PBEsol gives Pb₇Se₄Te₃ (space group R3m) (remark: doubtful) a hole effective mass (harmonic mean over directions) of 0.111 m_e. PBEsol gives In₅Sb₃Se₃ (space group Pmm2) a formation enthalpy of -0.2 eV atom⁻¹.